Within DFT-PBEsol, VFeSb in F-43m is found to have a modulus of rigidity (Hill average) of 64.12 GPa, an aggregate Young's modulus Y (VRH) of 171.8 GPa, a C11 of 310.4 GPa, a C12 of 112.7 GPa and a C44 of 47.64 GPa.

Within DFT-PBEsol, SnHgAg2S2TeSe in Cm is found to have a modulus of rigidity (Hill average) of 13.50 GPa, an aggregate Young's modulus Y (VRH) of 37.27 GPa, a max. Γ phonon freq. (computed cell) of 295.4 cm-1, an Ag2HgSnS2Se2–Ag2HgSnS2Te2 mixing energy (Fmm2 endmembers as reference) of -0.677 meV/atom, a Poisson's ratio (Voigt–Reuss–Hill average) of 0.380 and a longitudinal wave speed c_L in a polycrystal of 3.345 km/s.

Hg5ZnSe4Te2 in P3m1 was studied in PET-OMAD-S (machine-learned potential), where its modulus of rigidity (Hill average) equals 13.21 GPa, its aggregate Young's modulus Y (VRH) equals 36.21 GPa, its C11 equals 62.27 GPa, its C12 equals 40.72 GPa, its C13 equals 32.72 GPa and its C33 equals 85.38 GPa.

CdPbMgO2ICl in Cm was studied in MACE-MPA-0 (machine-learned potential), where its modulus of rigidity (Hill average) equals 11.62 GPa, its aggregate Young's modulus Y (VRH) equals 29.48 GPa, its Poisson's ratio (Voigt–Reuss–Hill average) equals 0.269, its longitudinal wave speed c_L in a polycrystal equals 2.625 km/s, its aggregate shear-wave velocity V_S equals 1.476 km/s and its elastic Debye temperature θ_D equals 169.7 K.

Al2AgPtTi2 in P-6m2 was studied in EAM (force field), where its modulus of rigidity (Hill average) equals 25.24 GPa, its aggregate Young's modulus Y (VRH) equals 69.71 GPa, its C11 equals 151.4 GPa, its C12 equals 90.72 GPa, its C13 equals 55.22 GPa and its C33 equals 172.1 GPa.

Within DFT (LDA), Tl3TaTe4 in I-43m is found to have a modulus of rigidity (Hill average) of 6.83 GPa, an aggregate Young's modulus Y (VRH) of 18.93 GPa, a C11 of 47.16 GPa, a C12 of 17.68 GPa and a C44 of 3.85 GPa.

Within SevenNet-0 (machine-learned potential), PbThRb2SeS3 in Pm is found to have a modulus of rigidity (Hill average) of 15.75 GPa, an aggregate Young's modulus Y (VRH) of 40.42 GPa, a Poisson's ratio (Voigt–Reuss–Hill average) of 0.284, a longitudinal wave speed c_L in a polycrystal of 3.192 km/s, an aggregate shear-wave velocity V_S of 1.754 km/s and an elastic Debye temperature θ_D of 183.6 K.

Within SevenNet-0 (machine-learned potential), Ga5P4Bi in R3m is found to have a modulus of rigidity (Hill average) of 15.62 GPa, an aggregate Young's modulus Y (VRH) of 42.95 GPa, a C11 of 84.51 GPa, a C12 of 41.91 GPa, a C13 of 42.29 GPa and a C33 of 94.06 GPa.